DFT results

- cubic Rb₂LiScH₆ in Fm3̄m: DFT-LDA theoretical smallest direct gap 2.603 eV
- Ba2PdNiSb2 in P-6m2, +1.2% biaxial strain in the (0001) plane: MACE-MPA-0 (machine-learned potential) energy relative to the unstrained cell 3.305 meV/atom, mean in-plane stress, positive in tension 1.475 GPa